chalcopyrite MgSnAs2 (I-42d), (110) surface, 8.7 Å film / PBE / ⟨dNN⟩ 2.606 Å / distance between the top and bottom atomic planes of the slab 7.251 Å / separation of the closest pair of atoms 2.533 Å
BaSi, (100) film, about 8 Å thick, with Y for the outermost Ba / PBE / ⟨dNN⟩ 2.788 Å / thickness t measured between outermost atomic centres 4.695 Å / first-neighbor distance from a substitutional site to the film's host atoms 2.933 Å
C54-TiSi2, (010) surface, thickness t = 10.3 Å / PBE / ⟨dNN⟩ 2.524 Å / distance between the top and bottom atomic planes of the slab 9.347 Å / separation of the closest pair of atoms 2.498 Å
YMn2GeC (Cmcm), (100) surface, 5.6 Å film / PBEsol / ⟨dNN⟩ 2.054 Å / distance between the top and bottom atomic planes of the slab 3.815 Å / separation of the closest pair of atoms 1.779 Å
ScAlN2 (P3m1), (11-20) surface, 8.4 Å film / PBE / ⟨dNN⟩ 1.911 Å / distance between the top and bottom atomic planes of the slab 6.916 Å / separation of the closest pair of atoms 1.818 Å
β-Si3N4, (0001) surface, thickness t = 5.9 Å / PBE / ⟨dNN⟩ 1.669 Å / distance between the top and bottom atomic planes of the slab 4.853 Å / separation of the closest pair of atoms 1.616 Å
PtIr (C2/m), (100) surface, thickness t = 4.5 Å / PBE / ⟨dNN⟩ 2.677 Å / distance between the top and bottom atomic planes of the slab 2.455 Å / separation of the closest pair of atoms 2.592 Å
WSSe (P-3m1), nanosheet, 3 layers thick / PBE+D3(BJ) / ⟨dNN⟩ 2.454 Å / thickness t measured between outermost atomic centres 15.76 Å / avg. interlayer spacing 6.249 Å
InCsO2 (P6_3/mmc), (11-20) surface, thickness t = 8.5 Å / PBEsol / ⟨dNN⟩ 2.311 Å / distance between the top and bottom atomic planes of the slab 8.437 Å / separation of the closest pair of atoms 2.048 Å
MgSnSTe (R3m), (11-20) surface, 14.2 Å film / LDA / ⟨dNN⟩ 2.610 Å / distance between the top and bottom atomic planes of the slab 13.54 Å / separation of the closest pair of atoms 2.440 Å
TiTaAlC (P-3m1), (10-10) surface, 8.0 Å film / PBE / ⟨dNN⟩ 2.273 Å / distance between the top and bottom atomic planes of the slab 7.024 Å / separation of the closest pair of atoms 2.054 Å
W2TaC3 (P-6m2), (11-20) surface, thickness t = 5.9 Å / PBEsol / ⟨dNN⟩ 2.081 Å / distance between the top and bottom atomic planes of the slab 4.370 Å / separation of the closest pair of atoms 2.015 Å